crystal	symmetry	case	functional	net spin on the atom (in its Voronoi cell) [electrons]
monoclinic HfO2	P21/c	Zr on Hf's site next to a vacancy of O, charge +1, spin 1/2, on the O site with 3 Hf at a mean 2.08 Å, about C1 symmetry, nucleus: Hf with 6 O at 2.03 to 2.22 Å, 3.43 Å from the atom with the most spin	PBEsol on HSE06 geometries	0.179